Simulation summary

Task: estimate the a symmetry test for piezoelectricity result for Ti$_{2}$HoKO$_{6}$ in No. 65.
Answer: highest thin-film figure of merit for energy harvesting (e31,f²/ε) 0.0 GPa, hydrostatic charge constant (d$_{h}$) 0.0 pC/N, maximum shear piezoelectric coefficient 0.0 pC/N and largest squared coupling factor of the thickness-shear mode 0.0 %